With r²SCAN+rVV10, we obtain for AlMe2Cl adsorbed on the bare Re(0001) surface (non-dissociative adsorption, θ = 0.95 nm⁻²) (remark: at best metastable, as a reacted form is lower in r2SCAN+rVV10) a substrate deformation energy E_def,sub of 0.21 eV, an adsorbate preparation energy of 1.47 eV, an interaction energy (E_int) of the distorted fragments, adsorbate and surface of -3.91 eV and a non-local van der Waals contribution to the adsorption energy of -0.59 eV.
With r²SCAN-D4//ωB97X-D3(BJ), we obtain for the gas-phase dissociative ionization e⁻ + SiMe2(OEt)2 → SiMe(OEt)2 + CH3⁺ + 2 e⁻ (remark: not checked against measurements) a thermochemical threshold E_th(0 K) of 13.88 eV.